Calculated properties

rev-vdW-DF2 predicts that VSe2 (C2/m) has a D(E) averaged from about 0.4 eV below to about 0.4 eV above E_F of 0.600 states/eV per atom.
vdW-DF-C09 gives CaHfIr (P4/nmm) a D(E) averaged from about 0.2 eV below to about 0.2 eV above E_F of 1.028 states/eV per atom.
MACE-MPA-0 (machine-learned potential) predicts that B substituting for Si (site 1 of 5) in Sn3Si5Ge8 (P3m1) (1 in 15) has a substitutional energy of 1.6 eV.
MACE-MPA-0+D3(BJ) (machine-learned potential) gives ordered In0.5Ga0.5O (R-3m) a ΔE_f of -1.6 eV/atom.
SG4 gives a two-dimensional crystal of Hf2Se10Sn3 (C2/m) (1-layer) a work function Φ of 5.8 eV.
r2SCAN+SOC gives a (001)-oriented Mo3Nb2Ta surface (Pmma) (slab thickness = 9.6 Å) (remark: doubtful: it includes the strain energy of another functional's geometry) a surface energy per unit area of 3.5 J m⁻².
WC predicts that an As_Ti center (site 2 of 2) in D024 Pd3Ti (P63/mmc) (25% As-doped) has a D(E) averaged from about 0.4 eV below to about 0.4 eV above E_F of 0.536 states/eV per atom.
DFT (LDA) predicts that a (110)-oriented CSi2 surface (I41/amd) (slab thickness = 6.9 Å) has a work function Φ of 5.0 eV.
DFT-HSE06 predicts that a (010)-oriented AlGa2Li3O6 surface (Cm) (slab thickness = 13.8 Å) has a surface energy per unit area of 0.8 J m⁻².
WC gives AlGaInN3 (Cc) (remark: doubtful: it includes the strain energy of another functional's geometry) an energy relative to the composition-weighted average of GaAl2N3 and GaIn2N3 in their Cc forms of 11.62 meV atom⁻¹.
rev-vdW-DF2 gives a (100)-oriented AsPRh surface (P21) (slab thickness = 16.2 Å) (remark: doubtful: it includes the strain energy of another functional's geometry) a surface energy per unit area of 1.3 J m⁻².
As measured, B2Hf (P6/mmm) has a = 3.141 Å (hexagonal). DFT-r2SCAN gives hexagonal B2Hf a unit-cell edge length a of 3.133 angstrom and a c of 3.478 angstrom.
PET-OMat-S (machine-learned potential) gives a (11-20)-oriented CaHgI2 surface (R-3m) (slab thickness = 19.7 Å) a surface energy per unit area of 0.1 J m⁻².
HISS gives a v_Hf^{0} center (site 2 of 2) in C3Hf4N3Nb2 (P2/m) (supercell of 24 atoms) a D(E) averaged from about 0.4 eV below to about 0.4 eV above E_F of 0.165 states/eV per atom.
DFT-PBEsol gives a Zr_Sc center in Cu2ScSi2 (I4/mmm) (site fraction 1/5) a D(E) averaged from about 0.4 eV below to about 0.4 eV above E_F of 0.244 states/eV per atom.
r2SCAN-L predicts that a Ga_Nb center in ferroelectric LiNbO3 (R3c) (site fraction 1/8) (remark: doubtful: it includes the strain energy of another functional's geometry) has a substitutional energy of 7.8 eV.